First-principles data

ZnTlGaO4 (R3m), neutral Tl vacancy, 28-atom cell, from the pure elements by DFT-LDA (remark: doubtful: it includes the strain energy of another functional's geometry) → formation enthalpy 6.84 eV
CaO (I4/mmm), neutral H in an interstitial position, biaxially strained by +3% in the (001) plane, supercell of 32 atoms, oxygen-rich by DFT (PBE) → formation enthalpy 2.70 eV
CsCl-type RuAl, neutral Al-on-Ru antisite, 32-site supercell, μ_Al at the Al-rich limit by r2SCAN meta-GGA → formation enthalpy -1.40 eV
Ti₂GeSi₃ (C222), neutral Ge-on-Si antisite (next to 3 Ge, 6 Si and 5 Ti), 24-atom cell, μi = μi(pure element) by r2SCAN meta-GGA (remark: doubtful: it includes the strain energy of another functional's geometry) → formation enthalpy 0.27 eV